DFT results

Task: estimate the DFT-r2SCAN result for Ge_Al in intermetallic LaYGaAl in F-43m, #216 (substitution level 1/16).
Answer: a 7.384 Å, ⟨d_NN⟩ (dopant site, 8-fold coordination) 3.150 Å and relative change in volume per atom -0.122 %

Task: estimate the r2SCAN+SOC result for NiAs-type ZrTe in P63/mmc.
Answer: density of states within about 0.4 eV of the Fermi energy 0.433 states/eV per atom

Q: What does DFT-PBEsol give for the intermetallic SrCaAu2Zn2 (11-20) surface in P-3m1, #164 (d_slab = 9.0 Å)?
A: The work function φ is 3.3 eV.

Task: estimate the DFT-r2SCAN result for the intermetallic Ta2Mo3 (0001) surface in R-3m, #166 (d_slab = 4.6 Å).
Answer: surface formation energy 3.5 J/m²

Q: What does DFT-r2SCAN give for neutral V_Y in B1 yttrium monoselenide (32-atom supercell)?
A: The density of states within about 0.4 eV of the Fermi energy is 0.465 states/eV per atom.

Q: What does r2SCAN+D3(BJ) give for neutral In_Ba in barium indium phosphide (BaInP) in P4/nmm, #129 (24-atom supercell, referenced to the pure elements) (remark: doubtful: it includes the strain energy of another functional's geometry)?
A: The formation energy E_f is 3.3 eV.

Q: What does DFT-r2SCAN give for a (100) film of intermetallic LaAuInGa2 (approximately 9 Å in thickness, {100}-oriented in the parent tetragonal frame, thallium in place of the outermost gallium)?
A: The work function φ is 4.1 eV.

Task: estimate the DFT-HSE06 result for the (100) surface of Cs2MgBr4 in I4/mmm (13.4 Å film).
Answer: calculated min. direct gap 4.776 eV

Q: What does vdW-DF-C09 give for BaRuPF in P4/nmm, #129 (remark: doubtful)?
A: The density of states within about 0.4 eV of the Fermi energy is 0.304 states/eV per atom.

Q: What does PET-MAD-S 1.6+D3(BJ) (machine-learned potential) give for the fluorite-type radium fluoride (110) surface (d_slab = 9.0 Å)?
A: The surface formation energy is 0.6 J/m².

Q: What does SevenNet-0 (machine-learned potential) give for neutral V_Si in scandium oxyorthosilicate in I41/amd, #141 (32-atom supercell, referenced to the pure elements) (remark: doubtful)?
A: The formation energy E_f is 15.6 eV.

Task: estimate the PET-OMat-S (machine-learned potential) result for intermetallic RhAu8 in I4/mmm, #139 (remark: without LO-TO splitting).
Answer: top zone-centre optical mode 142 1/cm